Task: estimate the HSE06 on r²SCAN+rVV10 geometries result for Pca2₁ Hf0.5Zr0.5O2 with 12.5% Ce on the cation sites ((111) film at 0% biaxial strain, one quasi-random Hf14Zr14Ce4O64 cell, lowest unconstrained path found for polarization reversal in 32 formula units) (remark: not checked against measurements).
Answer: switching barrier Eb 37.3 meV per formula unit

Task: estimate the HSE06 on r²SCAN+rVV10 geometries result for wurtzite GaN alloyed with Mg and W at 6.25% and 2.08% of the cation sites, respectively (stress-free, one quasi-random Ga44Mg3WN48 cell, lowest unconstrained path found for polarization reversal in 48 formula units) (remark: not checked against measurements).
Answer: switching barrier Eb 97.6 meV per formula unit

Q: What does DFT-PBEsol give for cation-codoped polar orthorhombic HfO2 containing Sc (3.12% of cation sites) and V (3.12% of cation sites) (stress-free, one quasi-random Hf30ScVO64 cell, lowest unconstrained path found for polarization reversal in 32 formula units) (remark: not checked against measurements)?
A: The switching barrier Eb is 49.6 meV per formula unit.

Q: What does DFT-r2SCAN give for wurtzite AlN alloyed with Mg and Ti at 8.33% and 8.33% of the cation sites, respectively ((0001) film at +2% biaxial strain, one quasi-random Al40Mg4Ti4N48 cell, uniform polarization reversal through the layered hexagonal structure) (remark: not checked against measurements)?
A: The switching barrier Eb is 191.5 meV per formula unit, the total energy change on polarization reversal with the dopant configuration frozen is 5.4 meV per formula unit and the ½ΔP on switching, c-axis component is 118.7 μC/cm2.

Task: estimate the HSE06 on r²SCAN+rVV10 geometries result for polar orthorhombic (Pca21) ZrO2 with In on 6.25% of the cation sites and compensating vacancies on 1.56% of the O sites ((001) film at 0% biaxial strain, one quasi-random Zr30In2O63 cell, uniform polarization reversal with oxygen crossing the cation planes, through Pbcm) (remark: not checked against measurements).
Answer: switching barrier Eb 176.0 meV per formula unit

Q: What does HSE06 on r²SCAN+rVV10 geometries give for polar orthorhombic (Pca21) ZrO2 ((011) film at -1% biaxial strain, lowest unconstrained path found for polarization reversal in 32 formula units) (remark: not checked against measurements)?
A: The switching barrier Eb is 36.2 meV per formula unit.

Q: What does DFT (LDA) give for wurtzite AlN with Mg on 16.7% of the cation sites and Ti on 16.7% of the cation sites ((0001) film at +3% biaxial strain, one quasi-random Al32Mg8Ti8N48 cell, lowest unconstrained path found for polarization reversal in 48 formula units) (remark: not checked against measurements)?
A: The switching barrier Eb is 37.3 meV per formula unit.

Task: estimate the HSE06 on r²SCAN+rVV10 geometries result for Ca-substituted wurtzite ZnS (33.3% cation-site substitution) (stress-free, one quasi-random Zn32Ca16S48 cell, uniform polarization reversal through the layered hexagonal structure) (remark: not checked against measurements).
Answer: switching barrier Eb 143.4 meV per formula unit

Q: What does DFT-PBEsol give for wurtzite AlN alloyed with Be and Zr at 4.17% and 4.17% of the cation sites, respectively (stress-free, one quasi-random Al44Be2Zr2N48 cell, lowest unconstrained path found for polarization reversal in 48 formula units) (remark: not checked against measurements)?
A: The switching barrier Eb is 80.3 meV per formula unit.

Q: What does DFT (LDA) give for Pca2₁ ZrO2 with an uncompensated oxygen-vacancy concentration of 1.56% of the O sublattice ((001) film at +2% biaxial strain, Zr32O63 cell, uniform polarization reversal with oxygen crossing the cation planes, through Pbcm) (remark: not checked against measurements)?
A: The switching barrier Eb is 108.1 meV per formula unit, the total energy change on polarization reversal with the dopant configuration frozen is 0.1 meV per formula unit and the ½ΔP on switching, c-axis component is 65.8 μC/cm2.

Task: estimate the DFT-r2SCAN result for wurtzite AlN with Ga on 12.5% of the cation sites and La on 12.5% of the cation sites (stress-free, one quasi-random Al36Ga6La6N48 cell, lowest unconstrained path found for polarization reversal in 48 formula units) (remark: not checked against measurements).
Answer: switching barrier Eb 44.3 meV per formula unit

Q: What does r²SCAN+rVV10 give for N,F-codoped polar orthorhombic Hf0.5Zr0.5O2 (Pca2_1) with N on 1.56% and F on 1.56% of the anion sites (stress-free, one quasi-random Hf16Zr16O62NF cell, uniform polarization reversal through the tetragonal structure) (remark: not checked against measurements)?
A: The switching barrier Eb is 63.9 meV per formula unit, the total energy change on polarization reversal with the dopant configuration frozen is 2.2 meV per formula unit and the ½ΔP on switching, c-axis component is 52.1 μC/cm2.

Task: estimate the DFT-r2SCAN result for Pca2₁ ZrO2 with 6.25% Ce on the cation sites ((111) film at +1% biaxial strain, one quasi-random Zr30Ce2O64 cell, lowest unconstrained path found for polarization reversal in 32 formula units) (remark: not checked against measurements; its saddle is one of uniform reversal).
Answer: switching barrier Eb 26.6 meV per formula unit

Task: estimate the DFT-r2SCAN result for wurtzite GaN alloyed with Be and Sn at 4.17% and 4.17% of the cation sites, respectively (stress-free, one quasi-random Ga44Be2Sn2N48 cell, uniform polarization reversal through the layered hexagonal structure) (remark: not checked against measurements).
Answer: switching barrier Eb 469.0 meV per formula unit, total energy change on polarization reversal with the dopant configuration frozen 0.0 meV per formula unit and ½ΔP on switching, c-axis component 133.5 μC/cm2

Q: What does DFT (LDA) give for cation-codoped polar orthorhombic ZrO2 containing Sc (12.5% of cation sites) and W (6.25% of cation sites) (stress-free, one quasi-random Zr26Sc4W2O64 cell, uniform polarization reversal through the tetragonal structure) (remark: not checked against measurements)?
A: The switching barrier Eb is 29.9 meV per formula unit, the total energy change on polarization reversal with the dopant configuration frozen is -1.0 meV per formula unit and the ½ΔP on switching, c-axis component is 54.4 μC/cm2.

Q: What does r²SCAN+rVV10 give for polar orthorhombic (Pca21) HfO2 with La on 6.25% of the cation sites and compensating vacancies on 1.56% of the O sites ((111) film at -2% biaxial strain, one quasi-random Hf30La2O63 cell, uniform polarization reversal through the tetragonal structure) (remark: not checked against measurements)?
A: The switching barrier Eb is 72.6 meV per formula unit, the total energy change on polarization reversal with the dopant configuration frozen is 56.0 meV per formula unit, the ½ΔP on switching, c-axis component is 49.4 μC/cm2 and the Ps along the film normal is 29.4 μC/cm2.

Q: What does r²SCAN+rVV10 give for polar orthorhombic (Pca21) ZrO2 with Ga on 6.25% of the cation sites and compensating vacancies on 1.56% of the O sites ((001) film at +3% biaxial strain, one quasi-random Zr30Ga2O63 cell, uniform polarization reversal with oxygen crossing the cation planes, through Pbcm) (remark: not checked against measurements; the polar phase is strongly distorted)?
A: The switching barrier Eb is 164.0 meV per formula unit, the total energy change on polarization reversal with the dopant configuration frozen is 7.5 meV per formula unit and the ½ΔP on switching, c-axis component is 77.1 μC/cm2.

Q: What does DFT-PBEsol give for wurtzite GaN alloyed with Mg and Sn at 12.5% and 12.5% of the cation sites, respectively (stress-free, one quasi-random Ga36Mg6Sn6N48 cell, lowest unconstrained path found for polarization reversal in 48 formula units) (remark: not checked against measurements)?
A: The switching barrier Eb is 93.7 meV per formula unit.

Q: What does DFT-r2SCAN give for wurtzite AlN alloyed with Mg and Zr at 16.7% and 16.7% of the cation sites, respectively ((0001) film at +2% biaxial strain, one quasi-random Al32Mg8Zr8N48 cell, uniform polarization reversal through the layered hexagonal structure) (remark: not checked against measurements)?
A: The switching barrier Eb is 149.1 meV per formula unit, the total energy change on polarization reversal with the dopant configuration frozen is -5.7 meV per formula unit and the ½ΔP on switching, c-axis component is 102.5 μC/cm2.

Task: estimate the DFT-r2SCAN result for polar orthorhombic (Pca21) HfO2 with Y on 6.25% of the cation sites and compensating vacancies on 1.56% of the O sites ((001) film at -2% biaxial strain, one quasi-random Hf30Y2O63 cell, uniform polarization reversal through the tetragonal structure) (remark: not checked against measurements).
Answer: switching barrier Eb 62.6 meV per formula unit, total energy change on polarization reversal with the dopant configuration frozen 20.3 meV per formula unit and ½ΔP on switching, c-axis component 53.2 μC/cm2

Task: estimate the HSE06 on r²SCAN+rVV10 geometries result for wurtzite GaN alloyed with Sr and Sn at 12.5% and 12.5% of the cation sites, respectively (stress-free, one quasi-random Ga36Sr6Sn6N48 cell, uniform polarization reversal through the layered hexagonal structure) (remark: not checked against measurements).
Answer: switching barrier Eb 390.9 meV per formula unit

Q: What does DFT-r2SCAN give for Cd-substituted wurtzite ZnO (8.33% cation-site substitution) ((0001) film at +2% biaxial strain, one quasi-random Zn44Cd4O48 cell, uniform polarization reversal through the layered hexagonal structure) (remark: not checked against measurements)?
A: The switching barrier Eb is 150.7 meV per formula unit, the total energy change on polarization reversal with the dopant configuration frozen is 0.0 meV per formula unit and the ½ΔP on switching, c-axis component is 74.1 μC/cm2.

Task: estimate the DFT-r2SCAN result for polar orthorhombic (Pca21) HfO2 with Mg on 6.25% of the cation sites and compensating vacancies on 3.12% of the O sites ((111) film at -2% biaxial strain, one quasi-random Hf30Mg2O62 cell, uniform polarization reversal through the tetragonal structure) (remark: not checked against measurements; the tetragonal structure is distorted).
Answer: switching barrier Eb 40.3 meV per formula unit, total energy change on polarization reversal with the dopant configuration frozen 12.2 meV per formula unit and ½ΔP on switching, c-axis component 47.0 μC/cm2

Task: estimate the r²SCAN+rVV10 result for wurtzite AlN with Ca on 16.7% of the cation sites and Ge on 16.7% of the cation sites (stress-free, one quasi-random Al32Ca8Ge8N48 cell, lowest unconstrained path found for polarization reversal in 48 formula units) (remark: not checked against measurements).
Answer: switching barrier Eb 59.9 meV per formula unit

Q: What does r²SCAN+rVV10 give for cation-codoped polar orthorhombic HfO2 containing La (9.38% of cation sites) and V (9.38% of cation sites) (stress-free, one quasi-random Hf26La3V3O64 cell, uniform polarization reversal with oxygen crossing the cation planes, through Pbcm) (remark: not checked against measurements; the polar phase is strongly distorted)?
A: The switching barrier Eb is 124.5 meV per formula unit, the total energy change on polarization reversal with the dopant configuration frozen is 19.9 meV per formula unit and the ½ΔP on switching, c-axis component is 83.0 μC/cm2.

Q: What does r²SCAN+rVV10 give for polar orthorhombic (Pca21) Hf0.5Zr0.5O2 with Sr on 6.25% of the cation sites and compensating vacancies on 3.12% of the O sites ((111) film at 0% biaxial strain, one quasi-random Hf15Zr15Sr2O62 cell, lowest unconstrained path found for polarization reversal in 32 formula units) (remark: not checked against measurements)?
A: The switching barrier Eb is 24.1 meV per formula unit.

Q: What does DFT-PBEsol give for wurtzite Al0.67Sc0.33N with Zn on 4.17% of the cation sites and O on 4.17% of the anion sites (stress-free, one quasi-random Al30Sc16Zn2N46O2 cell, lowest unconstrained path found for polarization reversal in 48 formula units) (remark: not checked against measurements)?
A: The switching barrier Eb is 62.9 meV per formula unit.

Q: What does HSE06 on r²SCAN+rVV10 geometries give for wurtzite GaN with Sr on 4.17% of the cation sites and Sn on 4.17% of the cation sites (stress-free, one quasi-random Ga44Sr2Sn2N48 cell, lowest unconstrained path found for polarization reversal in 48 formula units) (remark: not checked against measurements)?
A: The switching barrier Eb is 96.1 meV per formula unit.

Task: estimate the DFT-PBEsol result for Sr-doped polar orthorhombic (Pca2_1) ZrO2 with Sr on 3.12% of cation sites, compensating vacancies on 1.56% and uncompensated vacancies on 3.12% of the O sites (stress-free, one quasi-random Zr31SrO61 cell, uniform polarization reversal through the tetragonal structure) (remark: not checked against measurements).
Answer: switching barrier Eb 38.7 meV per formula unit, total energy change on polarization reversal with the dopant configuration frozen 30.6 meV per formula unit and ½ΔP on switching, c-axis component 46.9 μC/cm2

Q: What does HSE06 on r²SCAN+rVV10 geometries give for wurtzite AlN alloyed with Mg and Si at 8.33% and 8.33% of the cation sites, respectively ((0001) film at +1% biaxial strain, one quasi-random Al40Mg4Si4N48 cell, uniform polarization reversal through the layered hexagonal structure) (remark: not checked against measurements)?
A: The switching barrier Eb is 344.1 meV per formula unit.

Task: estimate the DFT (LDA) result for wurtzite AlN with Ca on 16.7% of the cation sites and Si on 16.7% of the cation sites ((0001) film at +3% biaxial strain, one quasi-random Al32Ca8Si8N48 cell, lowest unconstrained path found for polarization reversal in 48 formula units) (remark: not checked against measurements).
Answer: switching barrier Eb 56.0 meV per formula unit

Q: What does DFT-r2SCAN give for wurtzite GaN alloyed with Zn and W at 12.5% and 4.17% of the cation sites, respectively (stress-free, one quasi-random Ga40Zn6W2N48 cell, lowest unconstrained path found for polarization reversal in 48 formula units) (remark: not checked against measurements)?
A: The switching barrier Eb is 99.1 meV per formula unit.